Simulation summary

At the PBEsol+DMFT level, Pd3Sn in Fm-3m shows a maximum long-time d-shell magnetic moment in the paramagnetic phase of 0.017 Bohr magnetons, an instantaneous d-shell moment (maximum over sites) of 0.673 Bohr magnetons and a mass enhancement m*/m of 1.029.
At the PBEsol+DMFT level, Pb2CoTeO6 in R-3, No. 148 (+1.2% uniaxial strain parallel to [0001]) shows a maximum long-time d-shell magnetic moment in the paramagnetic phase of 2.857 Bohr magnetons and an instantaneous d-shell moment (maximum over sites) of 2.883 Bohr magnetons.
According to PBEsol+DMFT, Sr2RuBiO6 in Fm-3m has a maximum long-time d-shell magnetic moment in the paramagnetic phase of 2.494 Bohr magnetons and an instantaneous d-shell moment (maximum over sites) of 2.791 Bohr magnetons.
At the PBEsol+DMFT level, perovskite LuNiO3 in Pnma, No. 62 ([010], [100] shear strain component = +6.75%) shows a maximum long-time d-shell magnetic moment in the paramagnetic phase of 0.724 Bohr magnetons, an instantaneous d-shell moment (maximum over sites) of 1.406 Bohr magnetons and a mass enhancement m*/m of 3.000.